Simulation summary

## organosilicate glass (SiCOH) with CH3/Si = 1/3 (Si30C10O55H30 model), one CO2 molecule
rev-vdW-DF2 on r2SCAN+rVV10 geometries results
remark: not checked against measurements; the glass is a bond-switching model
solution energy at the lowest site (from the free gas, negative if bound, median over 5 cells): -0.35 eV

## B/P co-doped amorphous silica (3 B and 2 P per 14 Si, Si28B6P4O75 supercell), one CO molecule
r2SCAN on r2SCAN+rVV10 geometries results
remark: not checked against measurements; the glass is a bond-switching model
solution energy at the lowest site (from the free gas, negative if bound, median over 5 cells): -0.05 eV

## p-OSG (SiCOH) with 2 CH3 per 3 Si (cell composition Si27C18O45H54), one Ar atom
r2SCAN on r2SCAN+rVV10 geometries results
remark: not checked against measurements; the glass is a bond-switching model
solution energy at the lowest site (from the free gas, negative if bound, median over 5 cells): -0.06 eV

## non-crystalline SiOCN with 11 atom % H (represented by Si40O40N18C10H14), one NH3 molecule
PBE0-D3(BJ) on r2SCAN+rVV10 geometries results
remark: not checked against measurements; the glass is a bond-switching model
solution energy at the lowest site (from the free gas, negative if bound, median over 5 cells): -0.73 eV

## compacted amorphous SiO2, one CH4 molecule
rev-vdW-DF2 on r2SCAN+rVV10 geometries results
remark: not checked against measurements; the glass is a bond-switching model
solution energy at the lowest site (from the free gas, negative if bound, median over 5 cells): 0.21 eV

## amorphous Nb2O5, one Ar atom
PBE0-D3(BJ) on r2SCAN+rVV10 geometries results
remark: not checked against measurements; a learned potential made the glass
solution energy at the lowest site (from the free gas, negative if bound, median over 5 cells): 0.13 eV

## amorphous SiCN:H with a hydrogen content of 21 at.% (simulation cell Si46N32C26H28), one triplet O2 molecule
r2SCAN on r2SCAN+rVV10 geometries results
remark: not checked against measurements; the glass is a bond-switching model; the search can miss sites where the gas takes an electron or reacts; for the intact gas, which may also react with the glass; in some cells the gas is partly an ion, which semilocal DFT favours, or some of the gas's spin passes to the glass, or another electronic state may be lower
solution energy at the lowest site (from the free gas, negative if bound, median over 5 cells): -0.05 eV

## H-free a-SiO_xC_y with 9 at.% C (cell composition Si42C10O64), one triplet O2 molecule
rev-vdW-DF2 on r2SCAN+rVV10 geometries results
remark: not checked against measurements; the glass is a bond-switching model; the search can miss sites where the gas takes an electron or reacts
solution energy at the lowest site (from the free gas, negative if bound, median over 5 cells): -0.25 eV

## glassy SiO_x at x = 1.5 (Si44O66 structural model), one H2 molecule
r2SCAN on r2SCAN+rVV10 geometries results
remark: not checked against measurements; the glass is a bond-switching model
solution energy at the lowest site (from the free gas, negative if bound, median over 5 cells): -0.05 eV

## a-SiN:H with 20 at.% H (Si44N62H26 model), one NO molecule
r2SCAN+rVV10 results
remark: not checked against measurements; the glass is a bond-switching model; the search can miss sites where the gas takes an electron or reacts; in some cells a lower site may be missing
solution energy at the lowest site (from the free gas, negative if bound, median over 5 cells): -0.17 eV
solution energy at the lowest site with zero-point energy (from the free gas, negative if bound, median over 5 cells): -0.14 eV

## hydrogenated amorphous silicon carbonitride (SiCN:H) with 39% H (modelled as Si36N22C28H54), one Cl2 molecule
PBE0-D3(BJ) on r2SCAN+rVV10 geometries results
remark: not checked against measurements; the glass is a bond-switching model; for the intact gas, which may also react with the glass; in some cells the gas is partly an ion, which semilocal DFT favours
solution energy at the lowest site (from the free gas, negative if bound, median over 5 cells): -0.35 eV

## organosilicate glass (SiCOH) with one methyl group to each Si (modelled as Si22C22O33H66), one CO2 molecule
PBE0-D3(BJ) on r2SCAN+rVV10 geometries results
remark: not checked against measurements; the glass is a bond-switching model
solution energy at the lowest site (from the free gas, negative if bound, median over 5 cells): -0.31 eV

## HfSiO4 glass, one triplet O2 molecule
PBE0-D3(BJ) on r2SCAN+rVV10 geometries results
remark: not checked against measurements; a learned potential made the glass; the search can miss sites where the gas takes an electron or reacts
solution energy at the lowest site (from the free gas, negative if bound, median over 5 cells): -0.22 eV

## Al2SiO5 glass, one H2O molecule
PBE0-D3(BJ) on r2SCAN+rVV10 geometries results
remark: not checked against measurements; a learned potential made the glass; for the intact gas, which may also react with the glass
solution energy at the lowest site (from the free gas, negative if bound, median over 5 cells): -1.14 eV

## Si4O5N2 glass, one Kr atom
rev-vdW-DF2 on r2SCAN+rVV10 geometries results
remark: not checked against measurements; a learned potential made the glass
solution energy at the lowest site (from the free gas, negative if bound, median over 5 cells): 0.12 eV

## carbon-bridged OSG (SiCOH) with bridging CH2:O = 1:3 (model Si32C16O48H32), one Kr atom
PBE0-D3(BJ) on r2SCAN+rVV10 geometries results
remark: not checked against measurements; the glass is a bond-switching model
solution energy at the lowest site (from the free gas, negative if bound, median over 5 cells): -0.31 eV